First-principles data

Gd2ZrO5 (Cmcm) was studied in DFT (r2SCAN), where its ρ equals 6.23 g/cm3, its formation energy with respect to competing phases equals 54 meV atom⁻¹ and its cohesive energy equals 7.20 eV per atom.